First-principles data

## Ca2MgPd3 (R-3m)
r²SCAN results
net moment: 0.00 μB per atom

## orthorhombic SnAsP (Pbam)
r2SCAN+rVV10 results
net moment: 0.00 μB per atom

## HoHCl2 (P63/mmc)
r2SCAN+rVV10 results
remark: 4f moments left out
net moment: 0.00 μB per atom

## Co7Si6O12Cl14 (P3)
r2SCAN+U+rVV10 results
net moment: 0.00 μB per atom

## Cs7Ag3 (P-3m1)
PBEsol results
net moment: 0.00 μB per atom

## cubic Ag3MgY4 (Im-3m)
r2SCAN+rVV10 results
net moment: 0.00 μB per atom

## hexagonal Re6CN (P-6m2)
r²SCAN results
net moment: 0.00 μB per atom

## cubic AlTaOs2 (Fm-3m)
HSE06 results
net moment: 0.00 μB per atom